With DFT (r2SCAN), we obtain for MnCo3Ge in R3m a bulk modulus of 173 GPa.